Calculated properties

LDA gives a neutral Ti vacancy (14-fold site) in Ti6BSi2 [P-62m] (27-atom cell, from the pure elements) (remark: doubtful: it includes the strain energy of another functional's geometry) a formation energy of 4.17 eV.